intermetallic Ta$_{3}$Fe [Fm$\bar{3}$m, #225]
functional: EAM (force field)
energy of mixing from Ta and Fe in the Im-3m structure: -272.2 meV/atom